LiHgI3 (space group Cmc21) by HSE06+D3 → calculated minimum vertical gap between the valence and conduction bands 2.69 eV, calculated Eg (with SOC) 2.36 eV, ρ 5.98 g/cm3, energy above the convex hull of competing phases 9 meV atom⁻¹
Pd3Co2 (space group R-3m) by r²SCAN → ρ 10.71 g/cm3, energy above the convex hull of competing phases 80 meV atom⁻¹, cohesive energy of the solid 4.29 eV atom⁻¹, electronic density of states at the Fermi level N(EF) 1.07 per eV per atom
Sc2SBr2 (space group R-3m) by optB86b-vdW → net spin moment 0.00 Bohr magnetons per atom
Sr3Si2As4 (space group C2/c) by HSE06 with spin-orbit coupling where it matters, averaged at 300 K, over all directions → HSE06 mean hole effective mass mh* 0.62 m0
Li4GaF7 (space group P-1) by r²SCAN+rVV10 → net spin moment 0.00 Bohr magnetons per atom
Al2Ni3Ca(20-21) slab (space group P6/mmm), no spin by r²SCAN+rVV10 → work function φ 3.91 eV
Al2SrSb2O7 (space group R32) by r²SCAN+rVV10 → ΔHf -2.56 eV atom⁻¹
spinel Ga2ZnO4 (space group Fd-3m) by r²SCAN → ΔHf -2.00 eV atom⁻¹
Sr7Os4O19 (space group C2/m) by r²SCAN → calculated energy band gap 0.00 eV
SnTi3Y4O14 (space group R-3m) by an optimally tuned hybrid (PBE-based, with a spin-orbit correction) → calculated direct–fundamental bandgap difference (optimally tuned hybrid functional) 0.00 eV
BaGe3O4 (space group P-62c) by r²SCAN → ρ 5.12 g/cm3, energy above the convex hull of competing phases 110 meV atom⁻¹, cohesive energy of the solid 4.93 eV atom⁻¹
Mg4Sr3Ge4 (space group Immm) by r²SCAN → G 40 GPa, modulus of elasticity in tension 94 GPa
MnZnO3(0001) slab (space group R-3) by HSE06, as a correction to r²SCAN+rVV10 → ionisation energy calculated with HSE06 7.18 eV, EA (HSE06) 3.80 eV
Bi4SiSe7 (space group P-3m1) by HSE06 → calculated energy band gap 0.59 eV
α-La2S3(100) slab by r²SCAN → specific surface energy 0.65 J m⁻²
SnSc2C(10-11) slab (space group P63/mmc) by r²SCAN → specific surface energy 1.34 J m⁻²